{"compound": "Mo4 Nb1 Pt2 Rh1", "space_group": "P-4m2, No. 115", "method": "DFT (PBEsol)", "elastic constant C33 [GPa]": 477.6, "elastic constant C44 [GPa]": 40.22, "Poisson's ratio (Hill average)": 0.368, "longitudinal speed of sound in a polycrystal [km/s]": 5.295, "transverse speed of sound in a polycrystal [km/s]": 2.422, "elastic Debye temperature [K]": 327.2}
{"compound": "VTaCSe2", "space_group": "P3m1", "method": "rVV10", "elastic constant C33 [GPa]": 71.69, "elastic constant C44 [GPa]": 17.22, "Poisson's ratio (Hill average)": 0.242}
{"compound": "Zr3Sc3Ru2Au4", "space_group": "I4/mmm", "method": "DFT (r2SCAN)", "elastic constant C33 [GPa]": 190.3, "elastic constant C44 [GPa]": 47.22, "Poisson's ratio (Hill average)": 0.358, "longitudinal speed of sound in a polycrystal [km/s]": 4.429, "transverse speed of sound in a polycrystal [km/s]": 2.084, "elastic Debye temperature [K]": 263.1}
{"compound": "Co2 Ge2 Hf1 Zn1", "space_group": "P-3m1, No. 164", "method": "DFT (PBEsol)", "elastic constant C33 [GPa]": 228.9, "elastic constant C44 [GPa]": 69.44, "Drude plasma energy (mean over directions) [eV]": 3.695, "Drude plasma energy (in the basal plane) [eV]": 3.650, "Drude plasma energy (along c) [eV]": 3.782, "resistivity times mean free path, ρλ (mean over directions) [10⁻¹⁶ Ω m²]": 11.50}
{"compound": "N4 Ti3 W1", "space_group": "P3m1, No. 156", "method": "hybrid DFT (HSE06)", "elastic constant C33 [GPa]": 376.5, "elastic constant C44 [GPa]": 5.21, "Poisson's ratio (Hill average)": 0.454, "longitudinal speed of sound in a polycrystal [km/s]": 6.295, "transverse speed of sound in a polycrystal [km/s]": 1.826, "elastic Debye temperature [K]": 272.1}
{"compound": "TiV5W2", "space_group": "I4/mmm", "method": "DFT (PBEsol)", "elastic constant C33 [GPa]": 322.8, "elastic constant C44 [GPa]": 43.87, "Poisson's ratio (Hill average)": 0.379, "longitudinal speed of sound in a polycrystal [km/s]": 5.406, "transverse speed of sound in a polycrystal [km/s]": 2.390, "elastic Debye temperature [K]": 333.4}
{"compound": "Al2 Cu1 Pt2 Ru1", "space_group": "P-4m2, No. 115", "method": "DFT (PBEsol)", "elastic constant C33 [GPa]": 200.1, "elastic constant C44 [GPa]": 27.68, "Drude plasma energy (mean over directions) [eV]": 2.799, "Drude plasma energy (in the basal plane) [eV]": 3.125, "Drude plasma energy (along c) [eV]": 1.992, "resistivity times mean free path, ρλ (mean over directions) [10⁻¹⁶ Ω m²]": 20.23}
{"compound": "As2 Ba1 O8 Ti1", "space_group": "P-3, No. 147", "method": "DFT (PBEsol)", "elastic constant C33 [GPa]": 66.26, "elastic constant C44 [GPa]": 32.28, "Poisson's ratio (Hill average)": 0.209, "longitudinal speed of sound in a polycrystal [km/s]": 4.276, "transverse speed of sound in a polycrystal [km/s]": 2.594, "elastic Debye temperature [K]": 351.5}
{"compound": "Bi2 Cd2 Mg1", "space_group": "P-3m1, No. 164", "method": "WC", "elastic constant C33 [GPa]": 71.01, "elastic constant C44 [GPa]": 15.69, "Poisson's ratio (Hill average)": 0.435}
{"compound": "La2 Mg1 N2", "space_group": "I4/mmm, No. 139", "method": "DFT (PBEsol)", "elastic constant C33 [GPa]": 134.2, "elastic constant C44 [GPa]": 63.63, "Drude plasma energy (mean over directions) [eV]": 3.658, "Drude plasma energy (in the basal plane) [eV]": 2.782, "Drude plasma energy (along c) [eV]": 4.965, "resistivity times mean free path, ρλ (mean over directions) [10⁻¹⁶ Ω m²]": 20.13}
{"compound": "cesium nitrate", "space_group": "R3m, No. 160", "method": "DFT (PBEsol)", "elastic constant C33 [GPa]": 9.70, "elastic constant C44 [GPa]": 5.09, "Poisson's ratio (Hill average)": 0.328, "longitudinal speed of sound in a polycrystal [km/s]": 2.437, "transverse speed of sound in a polycrystal [km/s]": 1.234, "elastic Debye temperature [K]": 150.6}
{"compound": "Ag1 Rb1 Se1", "space_group": "P4/nmm, No. 129", "method": "SG4", "elastic constant C33 [GPa]": 33.17, "elastic constant C44 [GPa]": 10.22, "Poisson's ratio (Hill average)": 0.279, "longitudinal speed of sound in a polycrystal [km/s]": 2.739, "transverse speed of sound in a polycrystal [km/s]": 1.516, "elastic Debye temperature [K]": 167.2}